Simulation summary

According to r²SCAN, Ge replacing Al in tetragonal Rh2PtAl [#119] (1 in 8) has a substitution energy of 1.4 eV.
According to r²SCAN, tetragonal CaCdGe [#129] has a lattice constant a of 4.406 Å, a lattice constant c of 7.357 Å, a density of 5.235 g/cm³, a mean distance to the nearest neighbour of 2.928 Å and a mean distance from Cd to its 12 nearest neighbours of 3.093 Å.
According to r2SCAN+D3(BJ), As substituting for Se in NbW3S6Se2 [Imm2] (1 in 4) has a substitution energy of 1.7 eV.
At the HSE level, the (10-10) surface of FrSnAs [P63mc] (14.6 Å film) (remark: doubtful) shows a work function of 2.8 eV.
At the GGA-PBEsol level, neutral Si on the Fe site in tetragonal CaFeNiSi2 [#119] (45-atom cell, from the pure elements) shows a formation energy of 0.6 eV.
At the GGA-PBEsol level, the (11-20) surface of In4AlP4Sb [Cm] (6.3 Å film) shows an electron affinity of 4.7 eV.
According to r²SCAN, the (10-10) MAX-phase V2GaC surface (7.5 Å film) has a mean distance to the nearest neighbour of 2.143 Å, a distance between the film's outermost nuclei of 6.764 Å and a shortest distance between two atoms of 1.956 Å.
At the r²SCAN level, Cd replacing In (site 2 of 3) in orthorhombic MgLa2Zn3In4 [#21] (1 in 12) shows a lattice constant a of 6.376 Å, a lattice constant b of 6.382 Å, a lattice constant c of 11.59 Å, a mean distance from the doped site to its 4 nearest neighbours of 2.730 Å and a change in volume per atom of -0.172 %.
At the GGA-PBEsol level, Li replacing Ga in tetragonal Cu7GaSi2 [#139] (1 in 5) shows a density of states within about 0.4 eV of the Fermi level of 0.296 states/eV per atom.
According to r2SCAN+D3(BJ), Cd replacing Li (site 2 of 2) in triclinic CsLi2YBr6 [#1] (1 in 6) has a net spin moment of the cell of 1 μB and a largest spin moment on one atom of 0.404 μB.
At the vdW-DF level, the (001) surface of Mg4YPt2 [P42/mnm] (11.1 Å film) shows a work function of 3.3 eV.
According to DFT-LDA, the (110) surface of Al2GeSe [I-42d] (10.1 Å film) has an electron affinity of 4.6 eV.
At the v2-sregTM level, tetragonal NiAl8 [#139] shows a density of states within about 0.4 eV of the Fermi level of 0.429 states/eV per atom.
According to BLYP, P substituting for O (site 6 of 7) in PbZr3O7 [P21/m] (1 in 28) (remark: doubtful: it includes the strain energy of another functional's geometry) has a substitution energy of 7.7 eV.
At the TM level, the (11-20) rhombohedral BaLaNO surface [#160] (9.4 Å film) shows an ionization energy of 2.2 eV.
At the GGA-PBEsol level, the (110) surface of BaCuSn [C2/m] (12.4 Å film) shows a work function of 2.6 eV.